Computed values

Formula; Case; Method; Remark; Result
hydrogen-passivated silicon (110) surface outside the reaction site; "reaction Si2H5* → SiH* + SiH4(g) (elimination from an adsorbed fragment; the group's SiH3 leaves with one of its own H atoms) at two bonded surface atoms (Si-Si2H5 and Si-H), cell cross-section 1.25 nm² parallel to the surface"; RPBE//r²SCAN+rVV10; "not checked against measurements; no saddle was found"; E_a 1.69 eV
clean C54-TiSi2(001) surface; reaction HfCp(NMe2)3 → Hf(C5H5)(NMe2)2* + NMe2* (HfCp(NMe2)3 = (cyclopentadienyl)tris(dimethylamido)hafnium), cell footprint 1.57 nm²; RPBE//r²SCAN+rVV10; "r2SCAN+rVV10 missed its lab check on barriers; a higher saddle may lie on the way; other bonds change too; the adsorbed molecule has a nearly broken bond; the slab has a lower form"; activation barrier relative to the adsorbed state -0.06 eV
otherwise clean Si0.5Ge0.5(001)-2×1 with its in-plane lattice constant fixed to that of Si (strain −2.0%); reaction H* + H* → H2(g) (recombinative desorption) at the two atoms of one dimer (Ge-H and Ge-H), cell cross-section 2.36 nm² parallel to the surface; r²SCAN+rVV10; "this method missed its lab check on barriers; a higher saddle may lie on the way; one random arrangement of the alloy; other bonds change too; the surface rearranged as it relaxed"; "E_a 2.00 eV; backward barrier from the adsorbed products 0.85 eV"
α-phase Al2O3(0001) surface after hydroxylation, with an areal density of bridging OH of 15.3 nm⁻²; "reaction O-MoCl4* + H2O → O-MoCl3(OH)* + HCl (co-reactant's ligand exchange; following O-H* + MoCl5 → O-MoCl4* + HCl; the grafted Mo is bonded to one O of the surface), cell cross-section 1.37 nm² parallel to the surface"; r²SCAN+rVV10; this method missed its lab check on barriers; "E_a from the adsorbed state 0.84 eV; transition state energy with respect to the isolated reactants 0.08 eV; backward barrier from the adsorbed products 0.40 eV; overall barrier height, largest energy difference between any state and a later, higher one, counting desorption 1.00 eV"
a-Si3N4 with 4.3 NH2/nm² and 4.3 NH/nm²; "reaction N-H* + MoO2(acac)2 → N-MoO2(acac)* + Hacac (MoO2(acac)2 = bis(acetylacetonato)dioxomolybdenum) at a full inhibitor layer of acetylacetone (enol) (bound by Hacac + NH2* → C5H7O2* + NH3; 3.4 per nm²), less one molecule per cell,, cell footprint 1.16 nm²"; rev-vdW-DF2//r²SCAN+rVV10; "not checked against measurements; crowded by its periodic images; its edge-sharing tetrahedra may be unusually reactive; one patch of a glass that a learned potential made; the slab has a lower form"; activation barrier relative to the adsorbed state 2.17 eV
a-HfO2 (6.7 OH/nm²); "reaction C6H11O* + H* → C6H12O at a full inhibitor layer of 3-hexyne (bound by hexyne + H* → C6H11*; 2.5 per nm²), cell footprint 1.19 nm²"; HSE06-D3(BJ)//r²SCAN+rVV10; "r2SCAN+rVV10 missed its lab check on layers' densities and losses; one patch of a glass that a learned potential made"; "E_a 0.67 eV; energy change of reaction, with the products still adsorbed 0.48 eV; reaction energy after desorption of the gaseous product 1.82 eV; by-product desorption energy 1.34 eV"
bare TiN(100); "reaction WF6 → WF5* + F* at a full inhibitor layer of acetylacetone (enol) (bound by Hacac → C5H7O2* + ½ H2; 3.4 per nm²), 1.78 nm² cell"; r²SCAN+rVV10; "not checked against measurements; its electronic state is in doubt; the adsorbed precursor is ionized, so this holds only at about one per cell"; activation barrier relative to the adsorbed state 1.98 eV
bare Ir(111) surface; "reaction BuSH → SBu* + H* (by S-H scission; BuSH = butanethiol), cell footprint 1.02 nm²"; r²SCAN+rVV10; this method missed its lab check on barriers; "activation barrier relative to the adsorbed state 0.27 eV; TS energy relative to separated reactants -1.68 eV"
clean Si(001)-(2×1) with one top-layer Ga neighbour that is not bonded to the reaction site, at the nearest like site; reaction BH3(g) → BH2* + H* (dissociative adsorption) at the two atoms of one dimer (bare Si and bare Si), cell cross-section 2.36 nm² parallel to the surface; r²SCAN+rVV10; this method missed its lab check on barriers; "E_a from the adsorbed state 0.08 eV; transition state energy with respect to the isolated reactants -2.11 eV; reverse reaction barrier 0.04 eV"
otherwise Cl-covered Ge(001)-2×1; reaction H* + H* → H2(g) (recombinative desorption) at the two atoms of one dimer (Ge-H and Ge-H), 2.56 nm² cell; HSE06-D3(BJ)//r²SCAN+rVV10; r2SCAN+rVV10 missed its lab check on barriers; "E_a 2.22 eV; backward barrier from the adsorbed products 0.98 eV"
SiO2(0001) (α-quartz) with a surface hydroxyl density of 9.7 nm⁻² in the form of geminal silanols; "etch step (*O)SiF3 + HF(g) → *OH + SiF4(g) (HF breaking the last Si-O back bond, with a neighbouring group of the surface as the proton's relay; once the site has reacted with 1 HF), simulation cell with a 1.44 nm² cross-section parallel to the surface"; r²SCAN+rVV10; "this method missed its lab check on barriers; a higher saddle may lie on the way"; "E_a from the adsorbed state 0.99 eV; TS energy relative to separated reactants 0.37 eV; backward barrier from the adsorbed product state 1.04 eV"
β-phase Ga2O3(010) surface after hydroxylation, with areal densities of 5.8 nm⁻² for terminal OH and 5.8 nm⁻² for bridging OH; "reaction O-H* + O-Sn(NMe2)3* → (O)2Sn(NMe2)2* + HNMe2 (later ligand exchange; following O-H* + Sn(NMe2)4 → O-Sn(NMe2)3* + HNMe2; the grafted Sn is bonded to one O and one OH of the surface), cell cross-section 1.37 nm² parallel to the surface"; ωB97M-V//r²SCAN+rVV10; "r2SCAN+rVV10 missed its lab check on barriers; a higher saddle may lie on the way"; "E_act, measured from the start of the reaction coordinate 0.35 eV; backward barrier from the adsorbed products 0.46 eV; overall barrier height, largest energy difference between any state and a later, higher one, counting desorption 1.71 eV"
clean Si(001) 2×1; "reaction As (second layer) + Si (top layer) → As (top layer) + Si (second layer) (direct exchange between the top two layers; the two bonded atoms swap places directly, with no adatom or vacancy to help), cell cross-section 2.36 nm² parallel to the surface"; r²SCAN+rVV10; "not checked against measurements; a bare dimer is flat rather than buckled in some state"; "E_a 1.07 eV; reverse reaction barrier 2.07 eV"
amorphous Si2N2O with 1.7 NH2, 3.4 OH and 3.4 NH per nm²; "etch step (*NH)(*O)SiF2 + HF(g) → (*O)SiF3···*NH2 (HF adding across the Si-N back bond; once the site has reacted with 1 HF), at the Si that starts bonded to F at 1.58, F at 1.60, O at 1.62 and N at 1.68 Å, 1.18 nm² cell"; rev-vdW-DF2//r²SCAN+rVV10; "r2SCAN+rVV10 missed its lab check on barriers; a higher saddle may lie on the way; its edge-sharing tetrahedra may be unusually reactive; one patch of a glass that a learned potential made; one site of one small amorphous model; the surface is metastable, as it has a lower form"; "E_a (from the adsorbed state) 1.14 eV; barrier height relative to the separated reactants 0.36 eV; activation energy of the reverse reaction 0.82 eV"
bare Mo(110) surface; "reaction nPrCOOH → C4H7O2* + H* (by C-H scission; nPrCOOH = butanoic acid), cell footprint 1.12 nm²"; r²SCAN+rVV10; this method missed its lab check on barriers; "activation barrier relative to the adsorbed state 0.53 eV; TS energy relative to separated reactants -1.53 eV"
otherwise H-terminated GaN(0001); reaction GaCH3(g) + NH2* → NH(GaH(CH3))* (insertion in a surface bond) at a surface Ga atom, H adatoms at 0.75 per surface atom, one of them on an adjacent Ga, 1.05 nm² cell; rev-vdW-DF2//r²SCAN+rVV10; "not checked against measurements; a higher saddle may lie on the way; the surface rearranged as it relaxed"; "E_a from the adsorbed state 2.33 eV; transition state energy with respect to the isolated reactants -0.29 eV; reverse reaction barrier 1.43 eV"
a-TiO2 (4.1 OH/nm²); "reaction C6H6N* + H2O → aniline + OH* at a full inhibitor layer of aniline (bound by aniline + OH* → C6H6N* + H2O; 2.7 per nm²), cell footprint 1.46 nm²"; HSE06-D3(BJ)//r²SCAN+rVV10; "r2SCAN+rVV10 missed its lab check on layers' densities and losses; a lower path may exist; one patch of a glass that a learned potential made"; "activation barrier relative to the adsorbed state 0.55 eV; TS energy relative to separated reactants -0.07 eV"
otherwise hydrogen-terminated 4H-SiC(000-1) surface with steps one bilayer high; "reaction C2H4(g) → C2H4* (addition to dangling bonds; one C atom bonds to each site) at an atom of a step's edge and a top atom bonded to it (bare Si and bare C), cell cross-section 2.62 nm² parallel to the surface"; ωB97M-V//r²SCAN+rVV10; r2SCAN+rVV10 missed its lab check on barriers; "E_a from the adsorbed state 0.17 eV; transition state energy with respect to the isolated reactants -0.25 eV; reverse reaction barrier 2.29 eV; energetic span δE, max(E_j − E_i) with state j after state i 0.17 eV"
NH2- and H-covered (10-10) face of AlN (one NH2 on each topmost aluminum, one H on each topmost nitrogen); etch step *Al + *NH2 + HF(g) + HF(g) → *Al-F + HF(g) + NH3(g) (HF turning NH2 into NH3, with a second HF as the proton's relay), computational cell spanning 0.93 nm² in the surface plane; HSE06-D3(BJ)//r²SCAN+rVV10; "not checked against measurements; a higher saddle may lie on the way; the saddle covers only a later part of the step"; "activation energy barrier with the start of the path taken as zero 0.56 eV; barrier height relative to the separated reactants -1.27 eV; overall activation barrier including desorption (largest uphill energy difference from any state to a later one) 0.56 eV"
amorphous carbon-doped silicon oxide (SiCOH) with a methyl/Si molar ratio of unity (represented by Si22C22O33H66); reaction Si-CH3 + NH3 → Si-NH2 + CH4 of one molecule with one Si-CH3 bond, attack at the Si of one SiO3C1 unit, 1.84 Å bond taken as typical, leaving C attached to 3 H and 1 Si at 109°, 111° and 113° to this bond; r²SCAN+rVV10; "barely checked against measurements; the glass is a bond-switching model; other bonds change too; probably about 0.2 eV too low, to judge by coupled cluster on molecules; includes the molecule's move from another atom, where it may react more easily"; barrier to reaction from the molecule's energetically most favourable state beside the bond 1.89 eV
bare Cu(111) surface; reaction MoO2Cl2 → MoO2Cl* + Cl*, cell footprint 0.88 nm²; r²SCAN+rVV10; this method missed its lab check on barriers; "activation barrier relative to the adsorbed state 0.08 eV; TS energy relative to separated reactants -1.37 eV"
bare Ru(0001) surface; "reaction Hacac → C5H7O2* + H* (by C-H scission; Hacac = acetylacetone (enol)), cell footprint 1.01 nm²"; optB88-vdW//r²SCAN+rVV10; r2SCAN+rVV10 missed its lab check on barriers; "activation barrier relative to the adsorbed state 0.06 eV; TS energy relative to separated reactants -1.47 eV"
bare W(110); "reaction MoOF4 → MoOF3* + F* at a full inhibitor layer of acetic acid (bound by AcOH → C2H3O2* + ½ H2; 7.4 per nm²), 1.48 nm² cell"; r²SCAN+rVV10; "not checked against measurements; an unconfirmed saddle; its electronic state is in doubt; the adsorbed precursor is ionized, so this holds only at about one per cell; the inhibitors move aside, over an unknown barrier; the top may be a constrained point on the way into the layer"; activation barrier relative to the adsorbed state 2.02 eV
AlF3/α-AlF3(01-12) with one AlF3 unit added; ligand transfer F* + Al(CH3)3 → CH3* + AlF(CH3)2, which hands CH3 to the added Al atom (originally bonded to 5 F), simulation cell with a 1.92 nm² cross-section parallel to the surface; HSE06-D3(BJ)//r²SCAN+rVV10; "r2SCAN+rVV10 missed its lab check on barriers; a higher saddle may lie on the way; much of the barrier may be the way back from a partly reacted state; the barrier may be largely the molecule's release from another site"; "E_a from the adsorbed state 1.49 eV; TS energy relative to separated reactants -0.35 eV; backward barrier from the adsorbed product state 1.99 eV; maximum energy climb along the path through desorption, from any state to a later one 2.01 eV"